Calculated properties

the aqueous cleavage of the Ti-N bond of Ti(NH2)3-NHTi(NH2)3 (a cluster model of a nitrogen-rich nitride of Ti) by H3PO4, 3 further explicit waters, etchant at 1 mol/L, a path on which the metal first binds the new group
functional: PBE0-D3(BJ)/SMD//B3LYP-D4
remark: this method missed its lab check; includes the metal's uptake of water; the metal may hold too few waters; forms with a further bridge, which can be much lower, were left out
reactant-complex free energy at 25 °C, referenced to the free reactants: -436.4 kJ mol⁻¹
Gibbs energy of activation Δ‡G for TS1 measured from the isolated reactants (formation of the Ti-O bond, 25 °C): -433.7 kJ mol⁻¹
ΔG(INT) relative to isolated reactants (bond unbroken, new metal-bound group other than H₂O, T = 25 °C): -496.8 kJ mol⁻¹
relative Gibbs free energy of transition state 2 vs. separated reactants, Ti–O bond forming and Ti–N bond breaking, at 25 °C: -447.6 kJ mol⁻¹

hydroxylated bixbyite In2O3(111), with 3.4 bridging OH per nm², C atom (in C2F3O2; bonded to 3 F and C) of the adsorbed product of the step OH* + CF3COOH → O2CCF3* + H2O, coverage 0.56 per nm²
functional: HSE06 ΔSCF on r2SCAN+rVV10 geometries
remark: its lab check passed, but had no case like this; the product may have lower forms
C 1s binding energy (referenced to the vacuum level of the adsorbate-free surface, calibrated to one measured line): 297.26 eV

Cl diffusion along the coincidence interface of Mo(001) with TiN(001), matched at 8:9 surface cells, rotated by 45°, TiN strained by -0.7% and -0.7%
functional: RPBE
remark: the same calculation in r2SCAN missed its lab check; an idealized interface
Em of the Cl–vacancy complex on Mo sites, ∥ [010]: 1.99 eV
Em of the Cl–vacancy complex on Mo sites, ∥ [1̄00]: 1.99 eV
Cl interstitial(cy) migration barrier along [010]: 1.86 eV
Cl interstitial(cy) migration barrier along [1̄00]: 1.86 eV

gas-phase ligand exchange Ni(acac)2 + Al(CH3)2Cl → Ni(acac)Cl + Al(acac)(CH3)2, acac: acetylacetonate
functional: PBE0-D3(BJ)//ωB97X-D3(BJ)
remark: not checked against measurements; a ground state's spin is unsure
enthalpy of reaction at 298 K: -64.6 kJ mol⁻¹

antipolar Pbca ZrO₂ (001) slab in vacuum (6 cation layers), indexed on a 10.1 × 5.3 × 5.1 Å cell, bare, doped with 2 La for Zr and 1 O vacancy per 53 Å² cell, dopants in the outermost cation layer
functional: r2SCAN on r2SCAN+rVV10 geometries
remark: not checked against measurements
solution energy (hexagonal La₂O₃ consumed, monoclinic ZrO₂ formed): -0.811 eV per La
vacuum-level offset of the doped film minus that of the undoped film (dopant-side face relative to the opposite face): -1.25 eV

the reaction Co(iPr-dad)2(g) + 2 SiH4(g) → CoSi2(s) + 4 CH3CCH(g) + 4 HCN(g) + 10 H2(g), iPr-dad: 1,4-diisopropyl-1,4-diazabutadiene
functional: r2SCAN+rVV10//rev-vdW-DF2
remark: this method missed its lab check, putting depositions too far uphill
electronic energy of reaction: 16.10 eV
free energy change of the reaction at 200 °C, 1 bar of each gas: 3.54 eV
free energy change of the reaction at 300 °C, 1 bar of each gas: 1.37 eV
free energy change of the reaction at 400 °C, 1 bar of each gas: -0.83 eV

rutile SnO₂(110) hydroxylated to 4.7 terminal OH and 4.7 bridging OH per nm², adsorbed product of the step (O)2Sn(NMe2)2* + H2O → (O)2Sn(NMe2)(OH)* + HNMe2 (earlier: Sn(NMe2)4 binds at O-H and loses NMe2 as HNMe2, then the grafted group loses NMe2 as HNMe2 to another O-H), coverage 0.78 per nm²
functional: r2SCAN on r2SCAN+rVV10 geometries
remark: one NMe2 had taken a further hydrogen beforehand, which the equation doesn't show; the product may have lower forms
change in vacuum level on adsorption (after minus before): -0.56 eV

amorphous In-Ga-O with In:Ga = 3:1, In atom (bonded to 6 O; 3.05 Å from the defect) at interstitial H (charge +1; as a hydroxyl; nearest metals In at 2.5 Å, In at 2.7 Å, In at 2.9 Å, In at 3.0 Å and In at 3.1 Å)
functional: r2SCAN
remark: not checked against measurements; a learned potential made the glass; without the cell's charged background, about 0.2 eV higher per unit of positive charge; with the core hole its sign may differ
initial-state In 1s core-level binding energy shift relative to the In average in the defect-free film: -0.10 eV
initial-state In 1s core-level binding energy shift relative to the same atom in the defect-free structure: 0.32 eV